At the LDA level, K5CuSb2 (R-3m) (+2.4% biaxial strain in the (0001) plane, other dimensions held) shows an electron band mass of 0.17 m0.
According to LDA, h-boron nitride has an electron band mass of 0.50 m0.
At the rev-vdW-DF2 level, PbBeS2 (P-6m2) shows an electron band mass of 0.77 m0.
At the PBE+D3(BJ) level, Mo₂S₂SeTe (P3m1) ((0001) plane strained biaxially by -2.4%) shows an electron band mass of 0.46 m0.